optB88-vdW//rev-vdW-DF2 gives monatomic hydrogen adsorbed on the (10-15) facet of Ru after adsorption of ethyl-Cp groups to an areal density of 2.4 nm⁻² (1.69 nm² cell) (remark: the same calculation in rev-vdW-DF2 missed its lab check on clean surfaces; the clean surface's cell may differ in width) a change in adsorption energy relative to the clean surface (positive = weaker binding) of 0.15 eV.
RPBE//rev-vdW-DF2 gives MoOCl4 adsorbed on Mo(110) with an Zn precoverage of 14.3 nm⁻² (1.12 nm² cell) (remark: the same calculation in rev-vdW-DF2 missed its lab check on clean surfaces; an adsorbed state may be short-lived; it may split as it lands; it binds differently on the clean surface) a change in adsorption energy relative to the clean surface (positive = weaker binding) of 2.88 eV.